{"formula": "intermetallic ZrAuCu(11-20) slab", "sg": "P-6m2", "case": "thickness t = 11.2 Å", "xc": "HISS", "remark": "doubtful: it includes the strain energy of another functional's geometry", "surface energy γ [J/m^2]": 1.98}
{"formula": "intermetallic CrPtPd6", "sg": "P4/mmm", "case": "Ag at the Pt position (Ag_Pt), 1/4 substitution", "xc": "rev-vdW-DF2", "remark": "doubtful: it includes the strain energy of another functional's geometry", "energy of substitution [eV]": 0.04}
{"formula": "intermetallic Hf2NbGa(110) slab", "sg": "P4/mmm", "case": "thickness t = 9.7 Å", "xc": "r²SCAN", "calculated energy band gap [eV]": 0.00}
{"formula": "intermetallic Mg5Zn2In", "sg": "Fmmm", "case": "neutral interstitial O atom (O_i), 32-atom supercell, elemental reference states", "xc": "MACE-MPA-0 (machine-learned potential)", "energy of formation [eV]": -4.36}
{"formula": "ordered Ta0.2Nb0.8", "sg": "I4/m", "xc": "HSE12s", "calculated energy band gap [eV]": 0.00}
{"formula": "tantalum niobium chromium nitride Ta2Nb2CrN5", "sg": "I4mm", "case": "(110) slab, thickness t = 4.3 Å", "xc": "HSE06", "remark": "not the ground state", "calculated energy band gap [eV]": 0.00}
{"formula": "zirconium tin platinum selenide ZrSnPtSe6", "sg": "P3m1", "xc": "OFR2", "calculated occupied-unoccupied gap [eV]": 0.124}
{"formula": "Li4OS", "sg": "P4/mmm", "xc": "GW (G0W0@PBE)", "calculated energy band gap [eV]": 4.65}
{"formula": "potassium lithium arsenide KLi2As", "sg": "R-3m", "case": "Ge at the As position (Ge_As), 1/16 substitution", "xc": "r2SCAN+D3(BJ)-ATM", "energy of substitution [eV]": 2.64}
{"formula": "barium nickel oxide Ba3NiO4", "sg": "R-3c", "case": "N at the O position (N_O) (next to 6 Ba), 1/16 substitution", "xc": "r²SCAN", "remark": "doubtful", "energy of substitution [eV]": 5.41}
{"formula": "ordered Hg0.5Zn0.5Te(100) slab", "sg": "Pmn2_1", "case": "thickness t = 6.6 Å", "xc": "HISS+SOC", "remark": "doubtful: it includes the strain energy of another functional's geometry", "surface energy γ [J/m^2]": 0.25}
{"formula": "2H AlCu3 martensite", "xc": "PBEsol", "density of electronic states g(E) within roughly 0.4 eV on either side of the Fermi level [states/eV per atom]": 0.312}
{"formula": "Al6AuCuLa6Si4", "sg": "P-62m", "xc": "r²SCAN", "formation energy [eV/atom]": -0.63}
{"formula": "strontium palladium manganese germanide SrPdMnGe2", "sg": "I-4m2", "case": "neutral Mn antisite on the Pd site (Mn_Pd), 25-atom supercell, elemental reference states", "xc": "mBEEF", "remark": "doubtful: it includes the strain energy of another functional's geometry", "energy of formation [eV]": 1.29}
{"formula": "titanium tantalum germanide Ti2TaGe2", "sg": "P4/mbm", "case": "(100) slab, thickness t = 13.5 Å", "xc": "PET-OMAD-S (machine-learned potential)", "surface energy γ [J/m^2]": 2.39}
{"formula": "indium gallium aluminum phosphide InGa2Al5P8", "sg": "Pm", "case": "B at the Al position (B_Al) (site 3 of 5), 1/10 substitution", "xc": "PBEsol", "energy of substitution [eV]": 1.59}
{"formula": "intermetallic Pd8Zn3", "sg": "C2/m", "xc": "r²SCAN", "formation energy [eV/atom]": -0.36}
{"formula": "LiAgGa2S4", "sg": "I-4", "xc": "WC", "calculated energy band gap [eV]": 1.91}
{"formula": "SrMg6La5", "sg": "Immm", "case": "(001) surface, 8.4 Å film", "xc": "PBEsol", "remark": "doubtful", "density of electronic states g(E) within roughly 0.2 eV on either side of the Fermi level [states/eV per atom]": 1.356}
{"formula": "thorium cobalt antimonide ThCoSb", "sg": "F-43m", "case": "neutral Sb vacancy defect (Vac_Sb), cell size N_atoms = 48", "xc": "PBEsol", "remark": "doubtful: the moment doesn't fit the electron count, so bands are partly filled on this k-mesh", "total magnetization of the cell [Bohr magnetons]": 0.667, "maximum local spin moment [Bohr magnetons]": 0.022}
{"formula": "As2In6P3Sb", "sg": "P1", "case": "neutral In vacancy defect (Vac_In) (site 6 of 6), cell size N_atoms = 36", "xc": "HSE06", "calculated largest energy gap near the Fermi level [eV]": 0.329, "calculated occupied-unoccupied gap [eV]": 0.000}
{"formula": "intermetallic TiIrRh2", "sg": "P4/mmm", "xc": "optPBE-vdW", "density of electronic states g(E) within roughly 0.4 eV on either side of the Fermi level [states/eV per atom]": 0.877, "TiIr3–TiRh3 mixing energy (Pm-3m endmembers as reference) [meV atom⁻¹]": -4.663}
{"formula": "LiLa2FeO6", "sg": "R-3", "case": "Cd substituting for Fe, 1 in 4", "xc": "PBEsol", "remark": "not the ground state", "total magnetization of the cell [Bohr magnetons]": 10, "maximum local spin moment [Bohr magnetons]": 2.214}
{"formula": "intermetallic TaNb2", "sg": "Cmmm", "xc": "PBEsol", "density of electronic states g(E) within roughly 0.2 eV on either side of the Fermi level [states/eV per atom]": 1.442, "G_VRH [GPa]": 46.60, "E_Hill [GPa]": 129.3, "VRH Poisson's ratio": 0.387, "polycrystalline P-wave velocity [km/s]": 4.680, "polycrystalline transverse sound velocity [km/s]": 2.008}